Calculated properties

aqueous cleavage of the Ge-Ge bond of Ge(OH)-Ge at a corner of a ten-atom cage cut from germanium and capped with H, as on a (111) face (a cluster model of germanium) by water, model with 3 extra explicit waters, reacting associatively in pure water | r2SCAN-D4/SMD//B3LYP-D4 (remark: this method missed its lab check) | free energy of the pre-reaction complex with respect to the isolated reactants at 25 °C 9.2 kJ mol⁻¹ | G_rel of the 1st intermediate (adduct, T = 25 °C, referenced to separated reactants) 115.3 kJ mol⁻¹ | G_rel of intermediate 2 after bond scission and attachment of a new group to the center (25 °C, reference: separated reactants) 126.5 kJ mol⁻¹ | G_rel of intermediate 3 (bond cleaved, new substituent on the central atom, 25 °C, zero at isolated reactants) 127.9 kJ mol⁻¹ | free energy of the product complex with respect to the isolated reactants at 25 °C 26.8 kJ mol⁻¹
bare AlN(10-10) slab, etch step (*F)(*NH)AlF2 → the surface without it + AlF3(g) (AlF3 leaving; once the site has reacted with 3 HF), 0.93 nm² slab model | r2SCAN+rVV10 (remark: it's only for a move to another site; the saddle may be that of another motion) | zero-point correction to the activation barrier (from an intermediate) 0.00 eV
wurtzite ZnO [P63mc], Cu on Zn's site next to Si on Zn's site, charge +2, spin 1/2, about C1 symmetry, nucleus: O with 1 Cu at 1.88 Å and 3 Zn at 1.98 to 2.00 Å, 1.88 Å from the atom with the most spin | HSE06 | ¹⁷O hyperfine coupling (Axx + Ayy + Azz)/3 -12.8 MHz | uniaxial hyperfine constant b of the oxygen-17 nucleus (A∥ = a + 2b) -11.1 MHz | ¹⁷O NQCC -1.04 MHz | quadrupolar asymmetry parameter ηQ 0.45 | N↑ − N↓ in the atom's Voronoi cell 0.059 electrons | Ns↑ − Ns↓ in the atom's PAW sphere 0.002 electrons
amorphous gallium zinc oxide with an atomic Ga:Zn ratio of 1:1, Zn atom (bonded to 4 O; 2.59 Å from the defect) at interstitial H (charge -1; as a hydroxyl; nearest metals Ga at 2.5 Å, Ga at 2.6 Å, Zn at 2.6 Å, Zn at 2.9 Å and Zn at 3.4 Å) | r²SCAN (remark: not checked against measurements; a learned potential made the glass; metals trap two of the electrons; includes a lasting rearrangement of the glass; without the cell's charged background, about 0.2 eV higher per unit of positive charge; with the core hole its sign may differ) | initial-state Zn 1s core-level shift (CLS) from the mean Zn binding energy in the defect-free film 0.27 eV | initial-state Zn 1s core-level binding energy shift relative to the same atom in the defect-free structure 0.28 eV
near-interfacial N_Si defect with H incorporated in Si₂N₂O-on-Si(001), distance from interface 1 into the Si: 3.9 Å | TASK (remark: one site in one model; one charge is only metastable; an unsure charge correction; the same calculation in HSE06 missed its lab check) | Et − Ev (+2/+1), Si -0.13 eV
α-cristobalite SiO₂(101) surface with 4.9 single silanol groups per nm², band of the rock of CH3 bonded to C (the highest in wavenumber of 5 such; one mode per cell) at the reacting site after the step O-HfCl3* + tBuOH → O-HfCl2(OtBu)* + HCl (earlier: HfCl4 binds at O-H and loses Cl as HCl), A_cell = 1.6 nm² | r2SCAN+rVV10 (remark: such values missed their lab check in r2SCAN+rVV10; the product may have lower forms) | harmonic frequency ω 1187 1/cm
W [Im-3m], Ar migration by the interstitial mechanism | r2SCAN+rVV10 + harmonic transition-state theory on rescaled r2SCAN geometries and vibrations (remark: not checked against measurements; the small cell strains the interstitial, raising its energy; the small cell strains the saddle, raising its energy; most of the impurity would be trapped at vacancies, so a measured diffusivity would be lower) | log₁₀[D(100 °C)/(m² s⁻¹)] -11.2 | log₁₀[D(400 °C)/(m² s⁻¹)] -9.4 | log₁₀[D(800 °C)/(m² s⁻¹)] -8.5 | diffusion activation energy Q (from the slope of the Arrhenius plot at 400 °C) 0.30 eV | log10 of the diffusion pre-exponential factor D0 (m²/s) at 400 °C -7.1
solid Lu(iPr-guan)3, molecular crystal, space group P-1, 2 formula units per primitive cell, hypothetical packing copied from the Er analogue | r2SCAN+rVV10//rev-vdW-DF2 (remark: the same calculation in rev-vdW-DF2 missed its lab check on differences between like compounds; melting and decomposition are ignored) | log10(p_vap/Pa) at 25 °C -9.0 | log10(p_vap/Pa) at 150 °C -1.0 | log10(p_vap/Pa) at 200 °C 1.0 | log10(p_vap/Pa) at 250 °C 2.6 | sublimation temperature at 1 Torr vapor pressure 507 K
amorphous SiO2 on amorphous InGaZnO4 (model 2), In atom (bonded to 5 O at 2.06 to 2.27 Å and 1 F at 2.37 Å; bonded to the added F; 2.6 Å into the amorphous InGaZnO4 from the interface) at an O vacancy with added F (charge +1; 1.9 Å into the amorphous InGaZnO4 from the interface) in a stack | r2SCAN ΔSCF on HSE06 geometries (remark: atoms' shifts narrowly missed their lab check; one small model of the interface) | In 3d binding energy shift relative to the average inside the defect-free amorphous InGaZnO₄ 0.32 eV
clean silver (111) surface, ordered monolayer of the carboxylic acid C12H22O2 (R-COOH → RCOO* + ½ H2, R = undec-10-enyl), grafting density 5.56 molecules/nm², 2 per simulation cell | BEEF-vdW on rev-vdW-DF2 geometries (remark: this kind of calculation missed its lab check; such changes were mostly too negative) | work-function modification Δϕ due to the coating 0.30 eV
single lead atom on the (100) face of rhodium | GGA-PBEsol (remark: the same calculation in r2SCAN+rVV10 missed its lab check on barriers) | lowest hopping diffusion barrier 0.556 eV
•As≡Ga3 dangling bond with an added F, near the interface of HfO₂ on GaAs(110), 0.9 Å beneath interface 1 in GaAs, upper (110) GaAs–HfO₂ interface | HSE06 (remark: one site in one model; shallow levels aren't counted; a lower structure may be missing; the passivant doesn't stay bonded at the defect; the defect moves or rebonds away from this site) | stable charge state q for EF anywhere in the GaAs band gap -2 e
Ga at the Cu/TiN coincidence phase boundary with (111) planes facing each other and Ti-terminated TiN, solute occupying an Cu site 1.1 Å from the interface plane, one per 0.66 nm², surface cells matched 4:3, rotated by 30°, TiN strained -2.4% and -2.4% | r²SCAN (remark: not checked against measurements; an idealized interface, with no sites tried inside the TiN) | solute binding energy relative to a substitutional site in bulk Cu, negative if bound -0.31 eV
reaction SiH3N(CH3)2* → N(CH3)2* + SiH3* on Si-terminated PtSi(011) (axes b < a < c) precovered with 3.8 PF3 per nm², lateral cell area: 1.58 nm² | harmonic transition-state theory on rev-vdW-DF2 (remark: this method missed its lab check on clean surfaces' barriers; the barrier may be far too high, as the path may not begin at the reactant's lowest pose; counts from the reactant's rearranged layer; the top may be too high, as its layer is in a higher form than the reactant's; any barrier to entering the layer is left out; may be too fast, as any rise to the separated fragments isn't counted) | log10 of the reactive sticking coefficient at 300 °C, neglecting site blocking by the layer -4.9
reaction Ru(CH2CHCHCH2)(PhEt)* + O* → Ru(PhEt)* + CH2CHCHCH2O* on Ru(0001) precovered with 7.5 O per nm², 1.59 nm² cell, PhEt: ethylbenzene | RPBE//rev-vdW-DF2 (remark: an adsorbate's ring lies on the surface, and has nearly left its metal; an adsorbed state may be short-lived; the barrier may be far too high, as the path may not begin at the reactant's lowest pose; only an estimate, as no saddle converged) | energy barrier measured from the isolated adsorbed reactants 1.72 eV
aqueous cleavage of the Si-Si bond of Si(OH)2-Si on an edge of a ten-atom cage cut from silicon and capped with H, as on a (100) face (a cluster model of silicon) by acid hydrolysis with H3O⁺, extra explicit H2O: 3, etchant: 1 mol/L, pathway: direct, no adduct | r2SCAN-D4/SMD//B3LYP-D4 (remark: this method missed its lab check; the change with temperature is unreliable; probably too high, as the hydronium must stay beside the bond) | log10 of the Eyring rate constant per bond (s⁻¹) at 80 °C and 1 M etchant -6.2 | log10 of the Eyring rate constant per bond (s⁻¹) at 160 °C and 1 M etchant -4.8
gaseous InF3(CO), name: carbonyltrifluoroindium | binary-encounter-Bethe (BEB) theory on G0W0 levels//ωB97X-D3(BJ) (remark: not checked against measurements) | ionization rate constant Kiz for Maxwellian electrons at Te = 2 eV 3.9e-17 m³/s | ionization rate constant Kiz for Maxwellian electrons at Te = 3 eV 5.8e-16 m³/s | ionization rate constant Kiz for Maxwellian electrons at Te = 5 eV 6e-15 m³/s | ionization rate constant Kiz for Maxwellian electrons at Te = 10 eV 4.4e-14 m³/s
bond-breaking step MoO₂Br₂* → MoO₂Br* + bromine adatom on molybdenum (321) with a preadsorbed CO density of 7.2 nm⁻², lateral cell area: 1.11 nm² | harmonic transition-state theory on rev-vdW-DF2 (remark: this method missed its lab check on clean surfaces' barriers; the saddle has no imaginary mode on a rigid slab; the layer rearranges into a higher form than its reference, and a lower one may exist; may be too fast, as any rise to the separated fragments isn't counted) | log10 of the reactive sticking coefficient at 300 °C, neglecting site blocking by the layer 0.0
bare hexagonal La₂O₃(0001), etch step *LaBr + *O + HBr(g) → *LaBr-Br + *O-H (HBr splitting its H-Br bond; once the site has reacted with 1 HBr), 1.20 nm² slab model | HSE06-D3(BJ)//r2SCAN+rVV10 | calculated gap between the highest occupied and lowest unoccupied levels of the thin slab before reaction, including surface states 5.22 eV | HOMO level of the slab before the etch step (E_vac = 0) -6.82 eV | pre-reaction lowest unoccupied energy level of the slab with respect to vacuum -1.60 eV
β-Si₃N₄(0001) surface with 6.0 OH/nm² and 6.0 NH/nm², reaction O-H* + InMe3 → O-InMe2* + CH4 (first ligand exchange), lateral cell size 1.50 nm² | HSE06-D3(BJ)//r2SCAN+rVV10 (remark: not checked against measurements) | adsorption energy prior to reaction (negative values indicate binding) -0.86 eV | energy of reaction ΔEr (reactants and products both separated) -1.53 eV | net energy change from isolated reactants to isolated products at the most favorable site examined -1.55 eV | reaction energy from isolated reactants to adsorbed products (before desorption) -1.74 eV | E_des of the gas-phase product 0.21 eV
wurtzite GaN [P63mc], Be on Ga's site next to a vacancy of Ga, charge -2, spin 1, about C1 symmetry, nucleus: Ga with 4 N at 1.92 to 1.97 Å, 1.92 Å from the atom with the most spin | DD-PBE0 on HSE06 geometries (remark: the isotropic part lacks core polarization) | ⁶⁹Ga isotropic hyperfine coupling -57.4 MHz | dipolar hyperfine coupling T(⁶⁹Ga) (A∥ = A_iso + 2T) 0.90 MHz
surface reaction AlH(CH₃)Cl_ads → AlHCl_ads + CH₃_ads on Ni₂Al₃(10-11), Al termination | harmonic transition-state theory on r2SCAN+rVV10//rev-vdW-DF2 (remark: the same calculation in rev-vdW-DF2 missed its lab check on barriers) | base-10 logarithm of the forward reaction rate constant in s⁻¹ at 200 °C 3.4 | base-10 logarithm of the forward reaction rate constant in s⁻¹ at 300 °C 5.0 | base-10 logarithm of the forward reaction rate constant in s⁻¹ at 400 °C 6.1 | log10 of the backward rate constant in site⁻¹ s⁻¹ at 300 °C and unit coverages 4.9 | log10 γ at 300 °C, γ = reaction probability per gas-surface collision 0.0
an O vacancy with added N near the interface of monoclinic HfO2(001) on amorphous SiO2, 0.8 Å into the monoclinic HfO2 from interface 2 | HSE06 (remark: one site in one model; this method missed its lab check) | defect level (+1/-1) measured from the valence band edge of monoclinic HfO₂ 2.57 eV
antipolar o-HfO₂ (Pbca) with Sn substituted at 6.25% of the cation sites, in-plane cell vectors of the polar phase's (001) plane scaled by -2% biaxial strain, own orientation of lowest energy, one special quasi-random Hf₃₀Sn₂O₆₄ cell | r2SCAN+rVV10 | effective coordination of Sn atoms 6.8 | mean Sn bond length 2.129 Å | effective coordination of Hf atoms 6.8 | mean Hf bond length 2.135 Å | effective coordination of O atoms 3.4 | mean O bond length 2.132 Å
Zn₇MgSe₈ [F-43m, #216], Mg-site Al (Al_Mg), atomically ordered alloy | HSE06 (remark: this method missed its lab check) | highest stable charge state 1 e | lowest stable charge state 0.00 e
zircon-type ZrSiO₄, Si-site Sr (Sr_Si) | DD-RSH-CAM (remark: this charge state isn't settled) | shortest Sr–O bond length, q = +4 2.38 Å | Δr(Sr) from the lattice site, q = +4 1.08 Å | shortest Sr–O bond length, q = +3 2.30 Å | Δr(Sr) from the lattice site, q = +3 0.95 Å | shortest Sr–O bond length, q = +1 2.25 Å | Δr(Sr) from the lattice site, q = +1 0.80 Å
RuAl [Pm-3m], Au migration by the vacancy mechanism, starting from Au on Al's site and a vacancy of Al, whose lowest pair has Au moved to Ru's site, rich limits set by the pure elements or spontaneous vacancies, ignoring other compounds | RPBE on r2SCAN geometries (remark: the same calculation in r2SCAN missed its lab check; a structure wasn't relaxed in its final electronic state; the lowest pair isn't fully relaxed; a lower, disordered structure isn't counted; an upper bound; the vacancy wasn't relaxed in its final electronic state; diffusion in real samples may be far faster) | activation energy of diffusion with equilibrium vacancies, Ru-rich 4.94 eV | activation energy of diffusion with equilibrium vacancies, Al-rich 6.21 eV
antipolar orthorhombic (Pbca) ZrO2, clamped to the polar phase's (101) plane at +3% biaxial strain, in its own lowest orientation | GGA-PBEsol (remark: not checked against measurements) | shortest axis of the pseudocubic unit cell 5.113 Å | intermediate pseudocubic lattice parameter 5.156 Å | longest cell edge in the pseudocubic setting 5.202 Å
gas-phase dissociative ionization e⁻ + Co(tBu-dad)2 → Co(tBu-dad)⁺ + tBu-dad + 2 e⁻, tBu-dad: 1,4-di-tert-butyl-1,4-diazabutadiene | r2SCAN-D4//ωB97X-D3(BJ) (remark: not checked against measurements) | 0 K thermochemical limit for the reaction 8.99 eV
reaction Ir(CH2CHCHCH2)(Cp)* → Ir(cyclo[CCHCHCHCH])(CH2CHCHCH2)* + H* on Ir(211) precovered with 7.7 O per nm², lateral cell area: 1.82 nm² | RPBE//rev-vdW-DF2 | ETS − E(gas-phase reactant) 2.03 eV | coverage-induced shift of the transition-state energy from its clean-surface value, both relative to the gas phase 3.52 eV
niobium(III) nitride [P-6m2, #187], Nb-site Cd (Cd_Nb) | r²SCAN (remark: a structure wasn't relaxed in its final electronic state) | Cd Bader charge 0.79 e | Cd site moment, m(Cd) 0.04 μ_B | defect relaxation volume 3.5 Å³ | minimum Cd-N distance 2.37 Å | minimum Cd-Nb distance 2.85 Å
amorphous indium gallium oxide with an atomic In:Ga ratio of 1:1, O atom (bonded to 2 In and 1 Ga; 2.80 Å from the defect) at an O vacancy with one H 4.3 Å away (charge -1; as H on metal; the missing O was bonded to 1 In and 2 Ga; the metals nearest to the vacant site are Ga at 1.6 Å, Ga at 1.7 Å, In at 1.8 Å, Ga at 2.7 Å and Ga at 4.2 Å) | LAK on r2SCAN geometries (remark: such values missed their lab check; a learned potential made the glass; metals trap two of the electrons, and in HSE06 such forms are almost never as stable as charge +1) | ¹⁷O NMR quadrupolar coupling parameter C_Q 3.24 MHz